At the DFT (r2SCAN) level, K2Be2TeS4 (space group C2/m, #12) shows an ion-clamped dielectric constant of 5.17, a frequency of the lowest Γ-point optical mode of 82 cm^-1 and a highest Γ-point phonon frequency including LO–TO splitting of 601 cm^-1.